We ran transition-state theory on RPBE//r²SCAN+rVV10 on the reaction (O)2Ta(NMe2)3* + H2O → (O)2Ta(NMe2)2(OH)* + HNMe2 (co-reactant's ligand exchange; following O-H* + Ta(NMe2)5 → O-Ta(NMe2)4* + HNMe2 and then O-H* + O-Ta(NMe2)4* → (O)2Ta(NMe2)3* + HNMe2; the grafted Ta is bonded to two O of the surface) on amorphous SiO2 surface with 4.1 OH groups per square nanometer (cell area 1.45 nm²) (remark: r2SCAN+rVV10 missed its lab check on barriers; a higher saddle may lie on the way; one patch of a glass that a learned potential made) and found that its log10 of the rate of crossing the barrier in s⁻¹ (from the gas at 1 Torr, per free site, 100 °C) is -3.7, its log10 of the rate of crossing the barrier in s⁻¹ (from the gas at 1 Torr, per free site, 200 °C) is -2.5, its log10 of the rate of crossing the barrier in s⁻¹ (from the gas at 1 Torr, per free site, 300 °C) is -1.8, its log10 of the rate of crossing the barrier in s⁻¹ (from the gas at 1 Torr, per free site, 400 °C) is -1.2, its log10 of the rate constant of crossing the barrier in s⁻¹ (from the adsorbed state, 100 °C) is 4.2 and its log10 of the rate constant of crossing the barrier in s⁻¹ (from the adsorbed state, 200 °C) is 5.9.
We ran DFT (r2SCAN) on the Ga_Hf–H_i pair in HZO (space group No. 7) (ordered alloy, lowest-energy configuration for each charge state) (remark: not checked against measurements) and found that its lowest principal value of the elastic dipole (positive if it expands the crystal) (charge 0) is -4.8 eV, its middle principal value of the elastic dipole (positive if it expands the crystal) (charge 0) is -0.1 eV and its highest principal value of the elastic dipole (positive if it expands the crystal) (charge 0) is 8.9 eV.
When a primary knock-on nitrogen atom in boron nitride (h-BN structure, bonded to 3 B, 192-atom cell, 0 K, r2SCAN+rVV10 lattice parameters, PKA direction [1 -0.55 -0.45 -0.43] in four-index notation, 45° off-bond, 0.6 Å impact parameter on the N atom 5.0 Å ahead) is calculated with r²SCAN molecular dynamics, the greatest kinetic energy of any other atom (after a recoil of 11.9 eV) is 1.2 eV, the greatest kinetic energy of any other atom (after a recoil of 14.3 eV) is 1.3 eV, the greatest kinetic energy of any other atom (after a recoil of 17.2 eV) is 1.5 eV, the greatest kinetic energy of any other atom (after a recoil of 20.6 eV) is 1.7 eV, the greatest kinetic energy of any other atom (after a recoil of 22.6 eV) is 1.7 eV and the greatest kinetic energy of any other atom (after a recoil of 24.8 eV) is 1.8 eV.
We ran hybrid DFT (HSE06) on the Al_Ge–S_Ge pair in diamond-cubic germanium (space group No. 227) (energetically preferred configuration in each charge state) and found that its change in formation energy at a hydrostatic volume change of -1.5% (charge 0) is 29 meV, its change in formation energy at a hydrostatic volume change of +1.5% (charge 0) is -33 meV, its change in formation energy at -2% biaxial strain in the (001) plane in the most favourable orientation (charge 0) is -1 meV, its change in formation energy at +2% biaxial strain in the (001) plane in the most favourable orientation (charge 0) is -86 meV, its change in formation energy at -1% strain under uniaxial stress along [110] in the most favourable orientation (charge 0) is -15 meV and its change in formation energy at +1% strain under uniaxial stress along [110] in the most favourable orientation (charge 0) is -46 meV.
We ran r²SCAN+rVV10 on one Cl atom on free-standing monolayer h-BN, single B vacancy with 3 rim atoms replaced by O (in its as-landed position) and found that its distance from the sheet's mid-plane is 2.54 Å, its Bader charge of Cl is -0.30 e, its magnetic moment in the PAW sphere of Cl is 0.50 μB, its shortest distance from the guest Cl to the sheet's N is 2.54 Å, its shortest distance from the guest Cl to the sheet's B is 2.91 Å and its largest displacement of an atom of the sheet is 0.06 Å.
When a C atom (in C9H15Pt; bonded to H, 2 C and Pt, and to Ru of the surface; C-C 1.46 to 1.48 Å, C-Pt 2.41 Å, C-surface Ru 2.32 Å; one of 2 alike) of the adsorbed product of the step Pt(MeCp)Me3 → C9H15Pt* + H* (Pt(MeCp)Me3 dissociates at a C-H bond of the ring's methyl) on bare Ru(0001) slab (surface coverage 0.99 nm⁻²) is calculated with r²SCAN ΔSCF on r²SCAN+rVV10 geometries (remark: not checked against measurements; the product may have lower forms), the core-level C 1s binding-energy shift (relative to C bonded to H, 2 C and Pt in gaseous Pt(MeCp)Me3, C-C 1.43 Å, C-Pt 2.33 Å, after adding the adsorbate-free surface's work function) is 0.05 eV, the initial-state part of the C 1s shift (relative to C bonded to H, 2 C and Pt in gaseous Pt(MeCp)Me3, C-C 1.43 Å, C-Pt 2.33 Å, after adding the adsorbate-free surface's work function) is 2.43 eV and the final-state (screening) part of the C 1s shift (relative to C bonded to H, 2 C and Pt in gaseous Pt(MeCp)Me3, C-C 1.43 Å, C-Pt 2.33 Å, after adding the adsorbate-free surface's work function) is -2.38 eV.
When the homogeneous gas reaction in which SiHI2CH2CH3 and Zn(C2H5)2 swap ligands to yield SiI2(CH2CH3)2 and ZnH(C2H5) is calculated with PBE0-D3(BJ)//ωB97X-D3(BJ) (remark: not checked against measurements), the activation enthalpy at 298 K (from separated reactants, singlet path) is 90.2 kJ/mol.
We ran (RPA+rSE)@PBEsol//r²SCAN+rVV10 on the reaction OH(surface) + HF(g) → F(surface) + H2O(g) on hydroxylated (111) face of MgO with fluorine in place of 1.1 of the original 13.1 bridge-bonded OH groups per square nanometer (0.92 nm² supercell) (remark: not checked against measurements) and found that its mean reaction energy (from zero up to this coverage) is -0.93 eV.